Simulation summary

## HfZr3N2 (space group P-3m1)
DFT-r2SCAN results
closest Hf–N contact distance: 2.25 angstrom
closest Zr–N contact distance: 2.28 angstrom

## Co2Ru2Ir5 (space group P-1)
DFT-r2SCAN results
closest Co–Ir contact distance: 2.63 angstrom
smallest ruthenium–ruthenium separation d_min: 2.63 angstrom
closest Ru–Ir contact distance: 2.65 angstrom

## HfVMn (space group Imma)
DFT-r2SCAN results
smallest vanadium–vanadium separation d_min: 2.55 angstrom
closest V–Mn contact distance: 2.56 angstrom
closest Hf–V contact distance: 2.97 angstrom

## K4CeDy3S8 (space group R-3m)
r²SCAN+rVV10 results
closest Dy–S contact distance: 2.76 angstrom
closest Ce–S contact distance: 2.84 angstrom
closest K–S contact distance: 3.13 angstrom